Calculated properties

1. RuPt in P4/mmm, Pd dopant on a Pt site (Pd_Pt), under -1.6% of biaxial strain in the (001) plane, 25% Pd: PBEsol (remark: doubtful: the k-mesh, or the interpolation on it, may be too coarse) lattice parameter c 3.926 Å, average distance from the dopant site to its 12 nearest neighbors 2.696 Å, per-atom volume change ΔV/V0 -0.266 %
2. LiAuO in I4/mmm, Pb dopant on a Li site (Pb_Li), 12.5% Pb: PBE lattice parameter c 4.238 Å, average distance from the dopant site to its 4 nearest neighbors 2.685 Å, per-atom volume change ΔV/V0 7.431 %
3. HfWO5 in Pmm2, N dopant on an O site (N_O) (site 6 of 6), 10% N: PBEsol (remark: doubtful) lattice parameter c 3.909 Å
4. Ga4P2AsSb in R3m, Te dopant on an As site (Te_As), 1 in 4: PBEsol (remark: doubtful) lattice parameter c 39.52 Å
5. Li5NCl2 in R-3m, O dopant on a N site (O_N), 1 in 4: r²SCAN (remark: doubtful) lattice parameter c 28.65 Å, average distance from the dopant site to its 8 nearest neighbors 2.103 Å, per-atom volume change ΔV/V0 0.103 %
6. Si3C2Ge in I-4m2, As dopant on a Ge site (As_Ge), 1 in 5: r²SCAN (remark: doubtful) lattice parameter c 14.47 Å
7. Zr2GeSiO8 in I-4: PBE (remark: doubtful) lattice parameter c 10.67 Å
8. IGZO (InGaZnO4) in R3m, Hg dopant on a Ga site (Hg_Ga), 1 in 4: PBEsol (remark: doubtful) lattice parameter c 25.69 Å